First-principles data

Calculations on a Cl atom (no bond to the surface; accepting 3 H bonds from N) of reacted HCl (split into Cl (with no bond to the surface) and H (on N)) on NH-terminated TiN(111) (1 ML of NH on the sites of the next N layer) (areal coverage of 1.08 per square nanometer) with r2SCAN ΔSCF on r2SCAN+rVV10 geometries (remark: its lab check passed, but had no case like this; an idealized termination; other products may be lower) yield a binding energy of the Cl 2p3/2 photoemission line (zero at the Fermi level, calibrated using one measured line) of 197.02 eV.
Calculations on a Cl atom (bonded to Ta; Cl-Ta 2.31 Å) of intact adsorbed TaCl5 on pristine monoclinic HfO₂(001) (areal coverage of 0.95 per square nanometer) with PBEsol ΔSCF on r2SCAN+rVV10 geometries (remark: its lab check passed, but had no case like this; the surface is metastable, as it has a lower form; at best metastable, as a reacted form is lower) yield a Cl 2p3/2 core-level binding energy (CLBE, from the surface's pre-adsorption vacuum level, aligned to one measured peak) of 204.49 eV.
With PBEsol ΔSCF on r2SCAN+rVV10 geometries, we obtain for a Cl atom (bonded to In, and to Rh of the surface; one of 3 alike) of intact adsorbed InCl3 on adsorbate-free Rh (111) facet (areal coverage of 1.01 per square nanometer) (remark: its lab check passed, but had no case like this; at best metastable, as a reacted form is lower) a binding energy of the Cl 2p3/2 photoemission line (zero at the Fermi level, calibrated using one measured line) of 197.73 eV.